Computed values

## F-terminated bixbyite In2O3(111) (10.1 F nm⁻²), etch step *InF4 + *O + HF(g) + HF(g) → *InF4-F + *O-H + HF(g) (HF splitting its H-F bond over InF4 and O, with a second HF as the proton's relay), surface area of 1.78 nm² per cell
RPBE//r2SCAN+rVV10 results
remark: not checked against measurements; other bonds change too; the surface has many forms, and lower ones may exist
co-adsorption energy of both molecules before reaction (negative if bound): -0.62 eV

## dimer-reconstructed Si(100)-(2×1) surface with each dimer atom capped by one H, etch step (*O)(*Si)(*SiH)SiF + HF(g) + H2O(g) → (*O)(*Si)SiF2 + *SiH2 + H2O(g) (HF breaking the Si-Si dimer bond, with H2O as the proton's relay; O inserted in one of its back bonds), surface area of 1.18 nm² per cell
ωB97M-V//r2SCAN+rVV10 results
remark: not checked against measurements
co-adsorption energy of both molecules before reaction (negative if bound): -0.87 eV
reaction energy (from the separated reactants to the separated products): -1.99 eV
reaction energy (from the separated reactants to the adsorbed products, before desorption): -2.23 eV
desorption energy of the gaseous product: 0.24 eV